## monoclinic CaPt3B in Pm, No. 6, neutral B-on-Pt antisite defect (12-fold site), vs. pure elements, 30 atoms/cell
r²SCAN+SOC results
remark: doubtful: it includes the strain energy of another functional's geometry
formation energy: 2.36 eV

## rhombohedral NaAg2SbBr6 in R3, No. 146, neutral Cu at an interstitial site, vs. pure elements, 30 atoms/cell
DFT-HSE06 results
remark: doubtful: it includes the strain energy of another functional's geometry
formation energy: 1.30 eV

## tetragonal Au5AgGa in P4/mmm, No. 123, neutral vacancy on the Au sublattice (12-fold site), vs. pure elements, 28 atoms/cell
r²SCAN+SOC results
remark: doubtful: it includes the strain energy of another functional's geometry
formation energy: 0.69 eV

## trigonal TiPt2S2Se4 in P-3m1, No. 164, neutral vacancy on the S sublattice, vs. pure elements, 36 atoms/cell
vdW-DF-C09 results
remark: doubtful: it includes the strain energy of another functional's geometry
formation energy: 3.09 eV